Computed values

monoclinic ordered Sn₀.₄Ge₀.₆Se₀.₄S₀.₆ (Cm) was studied in GGA-PBEsol, where its density equals 5.264 g/cm^3, its average nearest-neighbor distance equals 2.600 Å, its length of lattice vector a equals 12.49 Å, its lattice constant b equals 5.636 Å, its length of lattice vector c equals 8.826 Å and its lattice angle β of the conventional cell equals 133.9 degrees.